DFT results

Crystal  Symmetry  System  Theory  Remark  Result
Ni2VS4  C2/m  -  DFT-r2SCAN  -  magnetic moment per atom 0.00 Bohr magnetons per atom
NiMnCrO4  Imma  -  r2SCAN+U  -  mean atomic volume 10.4 Å^3/atom
K2NaNiF6  I4/mmm  -  r2SCAN+U  the magnetic order is undecided  largest atom-resolved magnetic moment 0.90 μB; magnetization 0.09 T; lowest energy among non-FM spin configurations, referenced to FM 0.0 meV per magnetic atom
MgMn3Ni4  Im-3m  -  DFT-r2SCAN  -  magnetic moment per atom 1.82 Bohr magnetons per atom
rock-salt VH  Fm-3m  -  DFT-PBE  -  mean atomic volume 7.7 Å^3/atom
thallium bismuth diselenide  R3m  -  DFT-r2SCAN  -  theoretical bandgap energy 0.66 eV
KInSiS4  I-4  -  DFT-r2SCAN  -  E_f -0.97 eV atom⁻¹
CuCr2Se2SCl  P3m1  -  DFT-r2SCAN  the magnetic order is undecided  largest atom-resolved magnetic moment 3.06 μB; magnetization 0.51 T; abs((N_↑ − N_↓)/(N_↑ + N_↓)) at E_F 86 %; lowest energy among non-FM spin configurations, referenced to FM 1 meV per magnetic atom
LiSnP  P63mc  -  DFT-HSE06  -  theoretical bandgap energy 0.14 eV
LiPb2NbO5  P4mm  wavelength: 1064  at 1064 nm, r2SCAN carried to HSE06's gap by Miller's rule  -  largest effective NLO coefficient among phase-matching directions at 1064 nm 0.00 pm/V; NLO FOM d²/n³ (phase-matched, 1064 nm) 0.00 pm²/V²; powder d_eff (λ = 1064 nm) 2.44 pm/V; maximum SHG coefficient d for parallel pump and harmonic polarizations at 1064 nm 5.93 pm/V
Ba3Nb4O13  I4/mmm  -  a learned potential, which relaxed it where DFT didn't  -  volume V from ML-potential-only geometry optimization 13.80 Å^3/atom; ΔE_f (MLIP-only relaxation) -3.074 eV atom⁻¹; ML-predicted energy above hull at the ML-relaxed geometry 99 meV per atom
perovskite CdVO3  Pnma  -  DFT-r2SCAN  -  mean atomic volume 10.6 Å^3/atom
Y4O4BrCl3  P4mm  -  DFT-PBE  -  mean atomic volume 21.1 Å^3/atom
anhydrous magnesium perchlorate  I-4m2  -  r2SCAN+rVV10  -  theoretical minimum direct band gap 6.12 eV
SrLu2Se4  Pnma  -  r2SCAN+rVV10  -  bulk modulus 62 GPa
Ni5O6  C2/m  -  spin-polarised G0W0 from HSE06  -  height of the lowest empty d state above the conduction band bottom from one-shot GW on top of HSE06 0.00 eV